SevenNet-0 (machine-learned potential) run on Ba2RuO2Se2 (C2/m) finished: heat of formation = -1.58 eV atom⁻¹
PET-OMat-S (machine-learned potential) run on CuAg3Cd2Ge2S4Se4 (C2) finished: heat of formation = -0.33 eV atom⁻¹